Calculated properties

## non-crystalline In–Ga–Zn oxide with [In]:[Ga]:[Zn] = 1:3:6, O atom (bonded to 4 Zn; 3.11 Å from the defect) at an O vacancy (charge 0; the missing O was bonded to 1 In, 1 Ga and 2 Zn; nearest metals Zn at 1.6 Å, Zn at 1.7 Å, In at 2.2 Å, Ga at 2.4 Å and Zn at 2.8 Å)
DFT (r2SCAN) results
remark: such values missed their lab check; a learned potential made the glass
quadrupole coupling C_Q of ¹⁷O: 2.92 MHz
field-gradient asymmetry η: 0.21

## non-crystalline In–Ga–Zn oxide with [In]:[Ga]:[Zn] = 1:1:2, O atom (bonded to 2 In, 1 Ga and 1 Zn; 2.71 Å from the defect) at an O vacancy with one H 3.4 Å away (charge -1; as H on metal; the missing O was bonded to 1 Ga and 3 Zn; the metals nearest to the vacant site are Zn at 1.5 Å, Ga at 1.6 Å, Zn at 2.8 Å, Zn at 3.3 Å and Zn at 3.4 Å)
HSE06 on r²SCAN geometries results
remark: such values missed their lab check; a learned potential made the glass; metals trap two of the electrons, and in HSE06 such forms are almost never as stable as charge +1; the sign means little, as η is near 1
quadrupole coupling C_Q of ¹⁷O: 3.12 MHz

## amorphous In-Ga-Zn oxide (In:Ga:Zn = 2:1:3), O atom (bonded to 1 In, 2 Ga and 1 Zn; 3.56 Å from the defect) at an O vacancy (charge +2; the missing O was bonded to 1 In, 1 Ga and 2 Zn; nearest metals Zn at 2.1 Å, Zn at 2.3 Å, In at 2.4 Å, Ga at 2.4 Å and Zn at 3.3 Å)
LAK on r²SCAN geometries results
remark: such values missed their lab check; a learned potential made the glass
quadrupole coupling C_Q of ¹⁷O: 2.14 MHz

## non-crystalline In–Ga–Zn oxide with [In]:[Ga]:[Zn] = 1:4:1, O atom (bonded to 1 In and 2 Ga; 3.41 Å from the defect) at interstitial H (charge -1; as H on metal; nearest metals Zn at 1.8 Å, In at 1.9 Å, Ga at 2.9 Å, Zn at 2.9 Å and In at 3.1 Å)
HSE06 on r²SCAN geometries results
remark: such values missed their lab check; a learned potential made the glass; usually not the lowest form at this charge
quadrupole coupling C_Q of ¹⁷O: 6.05 MHz

## amorphous In-Ga-Zn oxide (In:Ga:Zn = 2:1:1), O atom (bonded to 2 In and 2 Zn; 3.57 Å from the defect) at an O vacancy (charge +2; the missing O was bonded to 3 In and 1 Ga; nearest metals In at 2.2 Å, In at 2.3 Å, Ga at 2.4 Å, In at 2.5 Å and In at 3.3 Å)
HSE06 on r²SCAN geometries results
remark: such values missed their lab check; a learned potential made the glass
quadrupole coupling C_Q of ¹⁷O: 2.23 MHz

## indium zinc oxide (amorphous, 1 In per 5 Zn), O atom (bonded to 2 In and 2 Zn; 2.99 Å from the defect) at interstitial H (charge -1; as H on metal; nearest metals In at 1.8 Å, Zn at 2.7 Å, In at 2.8 Å, Zn at 2.9 Å and Zn at 2.9 Å)
LAK on r²SCAN geometries results
remark: such values missed their lab check; a learned potential made the glass; usually not the lowest form at this charge; includes a lasting rearrangement of the glass
quadrupole coupling C_Q of ¹⁷O: 2.22 MHz

## gallium zinc oxide (amorphous, 1 Ga per 1 Zn), O atom (bonded to 2 Ga and 2 Zn at 1.88 to 2.32 Å), undefected host, quenched structure no. 5
DFT (r2SCAN) results
remark: such values missed their lab check; a learned potential made the glass; the sign means little, as η is near 1
quadrupole coupling C_Q of ¹⁷O: 2.60 MHz
field-gradient asymmetry η: 0.95

## non-crystalline In–Ga–Zn oxide with [In]:[Ga]:[Zn] = 1:2:1, O atom (bonded to 1 In and 2 Ga; 2.88 Å from the defect) at an O vacancy holding two H (charge +2; as one H on metal and a hydroxyl; the missing O was bonded to 2 Ga and 1 Zn; nearest metals Ga at 1.7 Å, Zn at 2.1 Å, Ga at 2.9 Å, Ga at 3.1 Å and Zn at 3.3 Å)
LAK on r²SCAN geometries results
remark: such values missed their lab check; a learned potential made the glass; includes a lasting rearrangement of the glass
quadrupole coupling C_Q of ¹⁷O: 5.54 MHz

## non-crystalline In–Ga–Zn oxide with [In]:[Ga]:[Zn] = 10:1:1, O atom (bonded to 3 In; 3.64 Å from the defect) at interstitial H (charge -1; as H on metal; nearest metals Zn at 1.9 Å, Ga at 2.0 Å, In at 2.1 Å, In at 3.1 Å and In at 3.1 Å)
LAK on r²SCAN geometries results
remark: such values missed their lab check; a learned potential made the glass; usually not the lowest form at this charge
quadrupole coupling C_Q of ¹⁷O: 3.47 MHz

## non-crystalline In–Ga–Zn oxide with [In]:[Ga]:[Zn] = 4:1:1, O atom (bonded to 2 In, 1 Ga and 1 Zn; 3.59 Å from the defect) at interstitial H (charge -1; as H on metal; nearest metals In at 1.9 Å, In at 2.0 Å, In at 2.7 Å, In at 2.9 Å and In at 3.5 Å)
DFT (r2SCAN) results
remark: such values missed their lab check; a learned potential made the glass; usually not the lowest form at this charge
quadrupole coupling C_Q of ¹⁷O: -2.30 MHz
field-gradient asymmetry η: 0.41

## indium zinc oxide (amorphous, 5 In per 1 Zn), O atom (bonded to 2 In and 2 Zn; 3.74 Å from the defect) at interstitial H (charge +1; as a hydroxyl; nearest metals Zn at 2.4 Å, In at 2.6 Å, In at 2.7 Å, In at 2.8 Å and Zn at 2.8 Å)
LAK on r²SCAN geometries results
remark: such values missed their lab check; a learned potential made the glass
quadrupole coupling C_Q of ¹⁷O: -2.88 MHz

## gallium zinc oxide (amorphous, 2 Ga per 1 Zn), O atom (bonded to 1 Ga and 2 Zn at 1.82 to 1.93 Å), undefected host, quenched structure no. 7
DFT (r2SCAN) results
remark: such values missed their lab check; a learned potential made the glass
quadrupole coupling C_Q of ¹⁷O: 3.14 MHz
field-gradient asymmetry η: 0.39